Simulation summary

According to HSE06 hybrid DFT, trigonal CaAl$_{2}$C$_{2}$ [P-3m1] has a calculated band gap of 1.59 eV.

According to r2SCAN+U, delafossite cuprous chromite has a net magnetic moment of 0.00 μB per atom.

At the r2SCAN meta-GGA level, triclinic MgHfMn$_{2}$ [P1] shows a density of 7.33 g/cm³, an energy above competing phases of 42 meV/atom, a cohesive energy of 3.73 eV/atom and a states at Fermi level of 0.59 per eV per atom.

At the r2SCAN+U level, monoclinic TiWO$_{4}$ [P2/m] shows a shear modulus of 100 GPa and a Young's modulus of 264 GPa.

At the r2SCAN meta-GGA level, the (211) surface plane of orthorhombic cobalt monoboride (CoB) [Pnma] (ISPIN = 1) shows a work function of 5.09 eV.

According to r2SCAN meta-GGA, trigonal VCoP$_{2}$ [P-3m1] has a formation energy of -0.68 eV per atom.

At the HSE06 hybrid DFT level, monoclinic Be$_{4}$SiN$_{4}$ [P2/m] shows a calculated least direct gap of 5.78 eV.

According to HSE06 hybrid DFT, orthorhombic NaCoH$_{4}$ [Cmcm] has a calculated least direct gap of 2.69 eV.

At the r2SCAN meta-GGA level, monoclinic Li$_{2}$Fe$_{3}$N$_{3}$ [Cm] shows a shear modulus of 56 GPa and a Young's modulus of 147 GPa.

According to r2SCAN meta-GGA, tetragonal Ti$_{2}$Si [I4/mcm] has a density of 4.44 g/cm³, an energy above competing phases of -1 meV/atom, a cohesive energy of 5.39 eV/atom and a states at Fermi level of 0.43 per eV per atom.

At the r2SCAN meta-GGA level, RuO2 [P42/mnm] shows a largest atomic moment of 0.75 μB, a magnetisation of 0.00 T, a size of the spin polarisation at Fermi level of 0.00 % and a lead of parallel spins over the best other order of -30 meV per magnetic atom.

At the r2SCAN+rVV10 level, tetragonal sulfur monoxide (SO) [I4] shows a net magnetic moment of 0.00 μB per atom.

At the DFT-LDA level, tetragonal Sc$_{2}$Fe$_{3}$Si$_{3}$ [P4/nmm] (compare: mixture) shows a volume in LDA of 13.74 Å³ per atom, a formation energy in LDA of -0.715 eV per atom and a largest moment on an atom in LDA of 0.00 μB.

According to r2SCAN+U+rVV10, monoclinic Fe$_{14}$O$_{21}$·3H$_{2}$O [C2] has an energy above competing phases of 49 meV/atom.

At the HSE06, with r2SCAN's spin-orbit correction level, orthorhombic CdAlSbSe [Pca2$_{1}$] (light: sun, lifetime: 1, gap: HSE06, bands: semilocal) shows a calculated band gap in the cell of 1.62 eV.

According to r2SCAN meta-GGA, monoclinic NbFe$_{2}$Rh$_{3}$ [C2/m] (remark: the magnetic order is undecided) has a largest atomic moment of 3.17 μB, a magnetisation of 0.91 T and a size of the spin polarisation at Fermi level of 44 %.

At the r2SCAN+rVV10 level, triclinic ErYO$_{2}$(SeO$_{4}$) [P-1] shows a density of 5.98 g/cm³ and an energy above competing phases of -3 meV/atom.

At the HSE06 hybrid DFT level, orthorhombic Cs$_{4}$MnFe$_{3}$O$_{8}$ [P2$_{1}$2$_{1}$2] shows a volume of 18.3 Å³ per atom.

At the r2SCAN meta-GGA level, Zr3Tl2B4 [P-3m1] shows a density of 8.97 g/cm³, an energy above competing phases of 86 meV/atom, a cohesive energy of 5.78 eV/atom and a states at Fermi level of 0.42 per eV per atom.

According to r2SCAN+rVV10, hexagonal Mo$_{20}$P$_{13}$ [P-6] (ISPIN = 1) has a volume of 14.2 Å³ per atom.

According to r2SCAN+rVV10, rhombohedral MnVSe$_{3}$F [R-3m] has a volume of 18.7 Å³ per atom.

At the r2SCAN meta-GGA level, tetragonal MgNb$_{2}$Si [P4$_{2}$/n] shows a formation energy of -0.28 eV per atom.

According to r2SCAN meta-GGA, monoclinic Nb$_{3}$Ag$_{5}$ [C2/m] has an energy above competing phases of 22 meV/atom and a states at Fermi level of 0.68 per eV per atom.

According to PBEsol+DMFT at 600 K with a fixed double counting, Heusler Pd$_{2}$TiSn (double counting: fixed, bands: pbesol, kelvin: 600) has a magnetic ions' share of the states at the poorer edge of the gap by DMFT, taken as 0 if there is no gap or a wide band sets it of 0.00 %.

At the r2SCAN+U level, monoclinic PrEuTiO$_{4}$ [Pc] shows a density of 6.89 g/cm³, an energy above competing phases of 53 meV/atom and a states at Fermi level of 0.15 per eV per atom.

According to r2SCAN meta-GGA, cubic CaNiH$_{3}$ [Pm-3m] has a density of 3.94 g/cm³, an energy above competing phases of -22 meV/atom, a cohesive energy of 3.27 eV/atom and a states at Fermi level of 0.16 per eV per atom.

According to PBEsol+U+V (U and V by linear response), monoclinic SrLaFeMoO$_{6}$ [P2$_{1}$/m] (element: Mo) has a largest moment of an atom by PBEsol+U+V of 3.91 μB.

According to r2SCAN meta-GGA, Y3MgSn2 [P42/mmc] has a density of 5.28 g/cm³, an energy above competing phases of 39 meV/atom, a cohesive energy of 4.14 eV/atom and a states at Fermi level of 0.63 per eV per atom.

According to r2SCAN meta-GGA, the (10-1) monoclinic Li$_{2}$Mn$_{2}$GaTe$_{5}$ surface [Cc] has a surface energy of 0.27 J/m².

According to r2SCAN meta-GGA, the (11-3) triclinic Nb$_{2}$V$_{4}$O$_{9}$ surface [P1] has a surface energy of 1.45 J/m².

At the r2SCAN meta-GGA level, monoclinic BaSr$_{2}$MoSe$_{6}$ [P2] shows a formation energy of -1.56 eV per atom.

At the r2SCAN meta-GGA level, trigonal CaHg$_{2}$Cl$_{6}$ [P-31m] shows a bulk modulus of 38 GPa.